Q: What does PBE+D3(BJ) give for Bi2Sb6SeSTe10 in Pm?
A: The ΔH_mix relative to BiSb3SeTe5 (R3m) and BiSb3STe5 (R3m) is 1.197 meV/atom.